Task: estimate the LDA result for a neutral Pd-on-Al antisite defect in RhPdNiAl (space group F$\bar{4}$3m, no. 216) (supercell of 32 atoms) (remark: doubtful).
Answer: total magnetization of the cell 6.551 μB

Task: estimate the SOGGA result for Nb-site Ti (site 3 of 3) in niobium diselenide (NbSe$_2$) (space group P$\bar{6}$m2, no. 187) (on 1 of 12 sublattice sites) (remark: doubtful: the cells may be in different spin or electronic states, so their differences needn't come from the stated change).
Answer: total magnetization of the cell 1.496 μB

Q: What does r²SCAN give for a neutral Ag-on-Te antisite defect in Rb$_2$Ag$_2$SeTe (space group P$\bar{6}$m2, no. 187) (supercell of 24 atoms) (remark: doubtful)?
A: The total magnetization of the cell is 0.333 μB and the maximum spin magnetic moment on a single atom is 0.026 μB.

Q: What does optPBE-vdW give for Sb substituting for Sn (site 2 of 2) in Sn2PtS3Se3 (space group P3m1) (1 in 8) (remark: doubtful: the moment doesn't fit the electron count, so bands are partly filled on this k-mesh)?
A: The total magnetization of the cell is 0.556 μB and the maximum spin magnetic moment on a single atom is 0.066 μB.

Task: estimate the PBEsol+SOC result for O-site P (site 1 of 4) in La$_2$TaNbO$_8$ (space group P2, no. 3) (12.5% P substitution).
Answer: total magnetization of the cell 0.999 μB, maximum spin magnetic moment on a single atom 0.272 μB and largest single-atom μ$_{orb}$ (magnitude) 0.001 μB

Task: estimate the LDA result for In-site Cd in YTl$_2$InBr$_6$ (space group R3, no. 146) (on 1 of 4 sublattice sites) (remark: doubtful).
Answer: total magnetization of the cell 0.000 μB and maximum spin magnetic moment on a single atom 0.000 μB

Q: What does TM give for a neutral missing Ca atom in a sheet of CaO$_4$Cl$_2$ (supercell of 28 atoms)?
A: The total magnetization of the cell is 2 μB and the maximum spin magnetic moment on a single atom is 0.079 μB.

Q: What does GGA-PBEsol give for a neutral missing Cl atom (site 2 of 2) in Rb$_4$HCl$_2$Br (space group P2/m, no. 10) (supercell of 32 atoms)?
A: The total magnetization of the cell is 1 μB and the maximum spin magnetic moment on a single atom is 0.017 μB.

Task: estimate the optB86b-vdW+U result for Sc-site Mn in ScIn$_2$AlO$_6$ (space group C2/m, no. 12) (on 1 of 4 sublattice sites).
Answer: total magnetization of the cell 4 μB and maximum spin magnetic moment on a single atom 3.858 μB

Task: estimate the r²SCAN result for H-site O (12-fold site) in Ba$_2$H$_3$Br (space group P$\bar{3}$m1, no. 164) (8.33% O substitution) (remark: doubtful: the moment doesn't fit the electron count, so bands are partly filled on this k-mesh).
Answer: total magnetization of the cell 0.556 μB and maximum spin magnetic moment on a single atom 0.093 μB

Q: What does GGA-PBEsol give for Al-site Cr in Ta$_2$AlC MAX phase (on 1 of 8 sublattice sites) (remark: doubtful)?
A: The total magnetization of the cell is 2.397 μB.

Task: estimate the LDA result for vanadium-site Ir in CaV$_2$O$_5$ (space group Pmmn, no. 59) (on 1 of 8 sublattice sites).
Answer: total magnetization of the cell 0.042 μB and maximum spin magnetic moment on a single atom 0.896 μB